Computed values

1. Ga3AlSe2S2 (P3m1), neutral Al vacancy, 32-atom cell: HISS calculated widest gap near the Fermi level 1.473 eV, calculated gap between filled and empty levels 0.000 eV, largest spin moment on one atom 0.086 μB
2. YPt4Ge, (001) film, about 14 Å thick (on the ordered crystal's own axes), with La for the outermost Y: PBEsol work function 3.25 eV
3. Mg4Zn3 (P6_3/m, no. 176), (0001) face, thickness t = 4.6 Å: optPBE-vdW (remark: doubtful: it includes the strain energy of another functional's geometry) surface energy 0.66 J/m²
4. half-Heusler ScRhTe, Rh-site Pt, 1 of 8 replaced: r²SCAN+rVV10 substitution energy 0.89 eV
5. CaYS2 (P6_3/mmc, no. 194): SevenNet-0 (machine-learned potential) (remark: without LO-TO splitting) highest zone-center phonon 277 cm⁻¹
6. ScBiO3 (P2_1/c, no. 14), (001) face, thickness t = 7.5 Å: r2SCAN ionization energy 5.97 eV
7. D022 VPt3, vanadium-site Si, 1 of 8 replaced: SevenNet-l3i5 (machine-learned potential) substitution energy 0.56 eV
8. ordered In0.75Ga0.25Se (P1, no. 1), neutral Se vacancy defect (site 2 of 8), pure-element reservoirs, 32-atom supercell: rVV10 formation energy 2.00 eV
9. WB2 (C2/m, no. 12): LDA density of states within about 0.4 eV of the Fermi level 0.279 states/eV per atom
10. KCuTe (P-6m2): PBEsol elastic constant C13 9.69 GPa, elastic constant C33 38.84 GPa, elastic constant C44 12.37 GPa, Poisson's ratio (Hill average) 0.249, longitudinal speed of sound in a polycrystal 3.640 km/s, transverse speed of sound in a polycrystal 2.103 km/s
11. Hf2TiS5Se (Cm, no. 8), free-standing 2D crystal, 1-layer: r²SCAN+rVV10 electron affinity 5.54 eV
12. NiCu3 (Pmmn, no. 59), (001) face, thickness t = 12.9 Å: BEEF-vdW work function 4.94 eV
13. Y5Ag2In (I4/mcm, no. 140), neutral In vacancy defect, pure-element reservoirs, 32-atom supercell: MACE-MPA-0 (machine-learned potential) formation energy 2.54 eV
14. CdCo2F6 (P-31m, no. 162): r²SCAN+rVV10 calculated widest gap near the Fermi level 1.737 eV, calculated gap between filled and empty levels 1.737 eV
15. VMo4GeSi2 (I4/mcm, no. 140), (101) face, thickness t = 4.3 Å: r2SCAN work function 4.45 eV
16. Zr4GeSi (P4/mcc): HSE06 calculated band gap 0.00 eV
17. h-BaTiO3: r2SCAN calculated widest gap near the Fermi level 2.238 eV, calculated gap between filled and empty levels 2.238 eV; vs measured: BaTiO3 (perovskite, P4mm): band gap 3.3 eV (approximate)
18. Sc3NbPd12 (P4/mmm, no. 123), neutral Pd vacancy defect (site 3 of 5), 32-atom simulation cell: r²SCAN+D3(BJ)-ATM density of states within about 0.4 eV of the Fermi level 0.342 states/eV per atom
19. HgGa4P4Se (R3m), (11-20) surface, 7.8 Å film: r2SCAN surface energy 0.66 J/m²
20. Ag2SnSSe2 (Cm, no. 8), Ag-site Hg, 1 of 12 replaced: r2SCAN lattice constant a 7.353 Å, lattice constant b 12.59 Å, lattice constant c 6.964 Å, mean distance from the doped site to its 4 nearest neighbours 2.690 Å, change in volume per atom 0.953 %
21. monoclinic ZrO2, Zr-site Mo, 1 of 8 replaced: mBEEF (remark: doubtful: it includes the strain energy of another functional's geometry) substitution energy 5.84 eV
22. ZrPd3 (I4/mmm, no. 139), neutral Zr-on-Pd antisite defect (site 2 of 2), 32-atom simulation cell: MS0 density of states within about 0.4 eV of the Fermi level 0.415 states/eV per atom
23. VBr2 (P-3m1), neutral Br interstitial, 27-atom cell: r²SCAN+rVV10 (remark: not the ground state) net spin moment of the cell 26 μB, largest spin moment on one atom 2.711 μB
24. ZrNi5As (P4/mmm, no. 123), neutral Ni-on-Zr antisite defect, 28-atom simulation cell: optB88-vdW density of states within about 0.4 eV of the Fermi level 0.620 states/eV per atom, spin polarisation near the Fermi level -6.73 %, net spin moment of the cell 0.430 μB, largest spin moment on one atom 0.270 μB